Fe₃CoNi₈ in Cmmm ((001)-plane biaxial strain: +1%) was studied in MEAM (force field), where its volume equals 11.4 Å³ per atom.

Within DFT-PBEsol, Cs2Cu2ZrTe4 in P1 is found to have an energy relative to the C222 order with 100% unlike pairs of 115.3 meV/atom.

Y₃P₂Bi in P3̄m1 was studied in MVS, where its density of states within about 0.4 eV of the Fermi level equals 0.191 states/eV per atom.

YRh₄Si₆ in I4̄2m was studied in HSE12s, where its theoretical band gap equals 0.00 eV.

TaHg3 in P-6m2 was studied in RPA@r2SCAN (remark: doubtful: it includes the strain energy of another functional's geometry), where its formation energy equals 0.26 eV per atom.

CaNi₅ in P6/mmm was studied in DFT-r2SCAN (remark: doubtful: it includes the strain energy of another functional's geometry), where its formation energy equals -0.08 eV per atom.

magnesium germanium phosphide in I4̄2d was studied in PET-OMat-S (machine-learned potential), where its volume equals 22.6 Å³ per atom.

ScSb₃Se₆ in R3̄m was studied in r2SCAN-L (remark: doubtful: it includes the strain energy of another functional's geometry), where its formation energy equals -0.63 eV per atom.

Within DFT-r2SCAN, Hf3Co2Pd2Si5 in Pmm2 is found to have a formation energy of -0.57 eV per atom.

TaRuCo₂ in P4/mmm was studied in DFT-PBEsol, where its volume equals 12.5 Å³ per atom.

α-calcium fluoride (+1% uniaxial deformation along [111], cell otherwise fixed) was studied in DFT-PBEsol, where its hole mass (harmonic mean over directions) equals 1.994 m_e, its energy relative to the unstrained cell equals 0.532 meV/atom and its uniaxial stress, positive in tension equals 1.253 GPa.

Within GLLB-SC, Rb₂CaSe₂O₈ in R3̄m ((0001)-plane biaxial strain: -1.5%) is found to have a hole mass (harmonic mean over directions) of 4.272 m_e.

Within DFT-PBEsol, CoNi12Au3 in P4/mmm is found to have an elastic constant C13 of 178.0 GPa, an elastic constant C33 of 291.7 GPa, an elastic constant C44 of 118.5 GPa, a largest spin moment on one atom of 1.836 μB, a Poisson's ratio (Hill average) of 0.319 and a longitudinal speed of sound in a polycrystal of 5.278 km/s.

ordered GeS₀.₇₅Se₀.₂₅ in Pmm2 was studied in r2SCAN+rVV10, where its volume equals 20.7 Å³ per atom.

Within DFT-r2SCAN, Pb₅Se₅Te in C2/m is found to have a density of states within about 0.4 eV of the Fermi level of 0.567 states/eV per atom.

Within DFT-r2SCAN, Ta₄Ni in I4/m is found to have a density of states within about 0.2 eV of the Fermi level of 1.045 states/eV per atom.

Within MVS, ZrTaMo₄ in Cmmm is found to have a density of states within about 0.2 eV of the Fermi level of 0.507 states/eV per atom.

Fe₅GaIn₂ in P4/mmm (external pressure of 5 GPa) was studied in DFT-r2SCAN, where its density of states within about 0.4 eV of the Fermi level equals 0.635 states/eV per atom, its spin polarisation near the Fermi level equals -53.62 % and its largest spin moment on one atom equals 2.929 μB.

Within DFT-PBEsol, HfTaMoS₆ in R3 is found to have a density of states within about 0.2 eV of the Fermi level of 0.833 states/eV per atom and a largest spin moment on one atom of 0.000 μB.

Ba₂SnTe₃ in C2/c ((001)-plane biaxial strain: +0.75%) was studied in MACE-MPA-0 (machine-learned potential), where its volume equals 41.8 Å³ per atom.

Within DFT-HSE06, CaSnS2 in P4/nmm (started as Pmn21) is found to have a theoretical smallest direct gap of 0.914 eV and an energy relative to the P21/m structure of -0.01 meV/atom.

Within DFT-HSE06, scandium dioxide in C2/m ((001)-plane biaxial strain: +2.4%) is found to have a lattice constant a of 6.710 Å, a lattice constant b of 3.444 Å, a lattice constant c of 5.609 Å, a density of 3.963 g/cm³, a mean distance to the nearest neighbour of 1.860 Å and a shortest distance from O to its first shell of neighbours of 1.430 Å.

Within DFT-PBEsol, AlNb₂Mo in Fm3̄m is found to have a volume of 16.4 Å³ per atom.

Ta₈Ru₃Zn in P4/mmm was studied in DFT-HSE06, where its formation energy equals -0.29 eV per atom.

Within DFT-HSE06, YPdSi in P6₃/mmc (remark: without LO-TO splitting) is found to have a highest zone-center phonon of 304 cm⁻¹.

cubic perovskite strontium ferrate(IV) ((111)-plane biaxial strain: +1%) was studied in DFT-r2SCAN, where its density of states within about 0.2 eV of the Fermi level equals 0.157 states/eV per atom, its spin polarisation near the Fermi level equals 24.18 %, its largest spin moment on one atom equals 3.392 μB, its energy relative to the unstrained cell equals 2.208 meV/atom and its mean in-plane stress, positive in tension equals 3.434 GPa. When unstrained SrFeO3 (perovskite, Pm-3m) is measured, the ordered moment is 2.7 μB (for Fe, 77 K, helical spin structure).

Within DFT (LDA), Sr₂CdH₆ in P3̄m1 (keeping the Sr₂MgH₆ lattice) is found to have a hole mass (harmonic mean over directions) of 0.344 m_e.

GeC in P-4m2 (on the lattice of SiC) was studied in SCAN+rVV10, where its theoretical band gap equals 0.00 eV.

Ag₄SnBi in F4̄3m was studied in DFT-HSE06 (remark: without LO-TO splitting), where its highest zone-center phonon equals 204 cm⁻¹.

HgInSbSe in R3m (keeping the CdInSbSe lattice) was studied in DFT-PBEsol, where its elastic constant C44 equals 15.63 GPa, its Poisson's ratio (Hill average) equals 0.338, its longitudinal speed of sound in a polycrystal equals 3.213 km/s, its transverse speed of sound in a polycrystal equals 1.588 km/s and its elastic Debye temperature equals 168.0 K.

Pt₅Pd₂Zn in I4/mmm ((100) in-plane biaxial strain of +2.4%, no out-of-plane cell relaxation) was studied in DFT-PBEsol, where its density of states within about 0.2 eV of the Fermi level equals 1.065 states/eV per atom, its energy relative to the unstrained cell equals 25.24 meV/atom and its mean in-plane stress, positive in tension equals 10.83 GPa.

Within BEEF-vdW, In₂STe₂ in P2/m is found to have a formation energy of -0.32 eV per atom.